Computed values

Task: estimate the HSE06 hybrid DFT result for Al on Hf's site next to Y on Zr's site in HfZrO4 (space group Pc) (polar orthorhombic phase, Hf and Zr in alternate (001) planes, charge -1, spin 1/2, about C1 symmetry, nucleus: Y with 7 O at 2.13 to 2.45 Å, part of the defect, 2.45 Å from the atom with the most spin) (remark: this charge is never the stable one; the isotropic part lacks core polarization).
Answer: A$_{iso}$(⁸⁹Y) 1.10 MHz and axial component b of the ⁸⁹Y hyperfine tensor (where A∥ = a + 2b) -0.49 MHz

Task: estimate the r2SCAN on HSE06 geometries result for Y on Al's site next to interstitial O in α-Al2O3 (space group R-3c) (charge +2, spin 1, about C1 symmetry, nucleus: Y with 8 O at 2.07 to 2.96 Å, part of the defect, 4.21 Å from the atom with the most spin) (remark: the isotropic part lacks core polarization).
Answer: A$_{iso}$(⁸⁹Y) -3.82 MHz and axial component b of the ⁸⁹Y hyperfine tensor (where A∥ = a + 2b) -1.37 MHz

Q: What does HSE06 hybrid DFT give for N on O's site next to a vacancy of O in cubic Y2O3 (space group Ia-3) (charge 0, spin 1/2, about C1 symmetry, nucleus: Y with 5 O at 2.18 to 2.27 Å, 4.21 Å from the atom with the most spin) (remark: hardly checked against measurements for such a metal; the orbital term is left out, and may be large; the isotropic part lacks core polarization)?
A: The A$_{iso}$(⁸⁹Y) is -54.8 MHz and the axial component b of the ⁸⁹Y hyperfine tensor (where A∥ = a + 2b) is -5.85 MHz.

Q: What does r2SCAN on HSE06 geometries give for a nearest-neighbor Y$_{La}$–O$_{i}$ pair in hexagonal lanthana (space group P-3m1) (charge -1, spin 1/2, about Cs symmetry, nucleus: Y with 7 O at 2.17 to 3.03 Å, part of the defect, 2.17 Å from the atom with the most spin) (remark: this charge is never the stable one; the isotropic part lacks core polarization)?
A: The A$_{iso}$(⁸⁹Y) is 1.45 MHz and the axial component b of the ⁸⁹Y hyperfine tensor (where A∥ = a + 2b) is -0.91 MHz.

Task: estimate the HSE06 hybrid DFT result for a nearest-neighbor Y$_{Hf}$–H$_{i}$ pair in hafnium silicate (space group I4$_{1}$/amd) (charge -1, spin 1/2, about C1 symmetry, nucleus: Y with 8 O at 2.22 to 2.41 Å and 1 H at 2.71 Å, part of the defect, 2.71 Å from the atom with the most spin) (remark: this charge is never the stable one; the isotropic part lacks core polarization).
Answer: A$_{iso}$(⁸⁹Y) 2.57 MHz and axial component b of the ⁸⁹Y hyperfine tensor (where A∥ = a + 2b) 0.03 MHz

Task: estimate the HSE06 hybrid DFT result for a nearest-neighbor N$_{O}$–Y$_{Zr}$ pair in monoclinic zirconium dioxide (charge +3, spin 1/2, on the O site with 3 Zr at a mean 2.09 Å, about C1 symmetry, nucleus: Y with 6 O at 2.16 to 2.35 Å, part of the defect, 3.63 Å from the atom with the most spin) (remark: the isotropic part lacks core polarization).
Answer: A$_{iso}$(⁸⁹Y) -0.22 MHz and axial component b of the ⁸⁹Y hyperfine tensor (where A∥ = a + 2b) -0.12 MHz

Q: What does HSE06 hybrid DFT give for the point defect Y$_{C}$ in carbon (space group Fd-3m) (charge +2, spin 3/2, about C3v symmetry, nucleus: Y with 12 C at 2.00 to 2.61 Å, part of the defect, 2.0 Å from the atom with the most spin) (remark: hardly checked against measurements for such a metal; the ground state is unsure; the orbital term is left out, and may be large; the isotropic part lacks core polarization)?
A: The A$_{iso}$(⁸⁹Y) is -188 MHz and the axial component b of the ⁸⁹Y hyperfine tensor (where A∥ = a + 2b) is 4.45 MHz.